Task: estimate the r2SCAN result for Sc4V4SnGe3 (Amm2).
Answer: mass per unit volume 5.61 g/cm^3, cohesive energy 4.69 eV per atom and density of states at the Fermi level 0.764 per eV per atom

Task: estimate the r2SCAN result for Al2VO4 (Imma).
Answer: mass per unit volume 4.19 g/cm^3, decomposition energy (negative if stable) 71 meV per atom and cohesive energy 6.27 eV per atom

In experiments on AlPO4 (berlinite, P3121), the density is 2.618 g/cm³ (calculated from X-ray cell).
Task: estimate the r2SCAN result for AlPO4 (Pm).
Answer: mass per unit volume 2.44 g/cm^3, decomposition energy (negative if stable) 75 meV per atom and cohesive energy 5.84 eV per atom

Q: What does r²SCAN+U give for Li2FeF4 (I4/m)?
A: The mass per unit volume is 2.45 g/cm^3 and the decomposition energy (negative if stable) is 139 meV per atom.

Task: estimate the r2SCAN result for Cr3TaSe8 (P6_3/mmc).
Answer: mass per unit volume 6.03 g/cm^3, decomposition energy (negative if stable) 116 meV per atom and cohesive energy 3.88 eV per atom

Task: estimate the r²SCAN+rVV10 result for LaCuSiTe4 (Cc).
Answer: mass per unit volume 5.79 g/cm^3, decomposition energy (negative if stable) 49 meV per atom and cohesive energy 4.03 eV per atom

Task: estimate the r2SCAN result for Y3TcO7 (C2221).
Answer: mass per unit volume 5.48 g/cm^3, decomposition energy (negative if stable) 12 meV per atom and cohesive energy 6.69 eV per atom

Task: estimate the r²SCAN+rVV10 result for Ba2HfNbTe6 (P-1).
Answer: mass per unit volume 6.42 g/cm^3, decomposition energy (negative if stable) 39 meV per atom and cohesive energy 4.56 eV per atom

Q: What does r²SCAN+rVV10 give for YMoSbO7 (P21/c)?
A: The mass per unit volume is 5.55 g/cm^3, the decomposition energy (negative if stable) is 21 meV per atom and the cohesive energy is 5.74 eV per atom.

Experimentally, FeOCl (Pmmn) has a density of 3.606 g/cm³ (single crystal, X-ray density).
Task: estimate the r²SCAN+U result for FeOCl (Pmmn).
Answer: mass per unit volume 3.46 g/cm^3 and decomposition energy (negative if stable) -7 meV per atom

Q: What does r2SCAN give for Na4MoSe5 (P1)?
A: The mass per unit volume is 3.93 g/cm^3, the decomposition energy (negative if stable) is 60 meV per atom and the cohesive energy is 3.20 eV per atom.

Task: estimate the r²SCAN+rVV10 result for ScAg3GaBi3 (Pm).
Answer: mass per unit volume 9.22 g/cm^3, decomposition energy (negative if stable) 73 meV per atom, cohesive energy 3.21 eV per atom and density of states at the Fermi level 0.26 per eV per atom

Q: What does r2SCAN give for YZr5O9Se2F (Pmm2)?
A: The mass per unit volume is 5.87 g/cm^3, the decomposition energy (negative if stable) is 64 meV per atom and the cohesive energy is 6.97 eV per atom.

Task: estimate the r2SCAN result for Sc2Be3SiC4 (P-3m1).
Answer: mass per unit volume 3.41 g/cm^3, decomposition energy (negative if stable) -67 meV per atom and cohesive energy 5.99 eV per atom

Q: What does r²SCAN+U+rVV10 give for FeRhO2(SO4) (P-1)?
A: The mass per unit volume is 4.94 g/cm^3, the decomposition energy (negative if stable) is 28 meV per atom and the density of states at the Fermi level is 0.08 per eV per atom.

Q: What does r²SCAN+rVV10 give for Bi3S5 (C2/m)?
A: The mass per unit volume is 6.58 g/cm^3, the decomposition energy (negative if stable) is 35 meV per atom and the cohesive energy is 3.27 eV per atom.